Computed values

| compound | space group | method | crystal density [g cm⁻³] | mean distance to the closest neighbouring atom [Å] | length of lattice vector a [Å] | lattice parameter b [Å] | unit-cell edge length c [Å] | conventional-cell β [deg] |
|---|---|---|---|---|---|---|---|---|
| monoclinic ordered CuGa0.5Al0.5OSe | C2 | r2SCAN | 5.349 | 2.068 | 7.392 | 9.390 | 4.938 | 131.5 |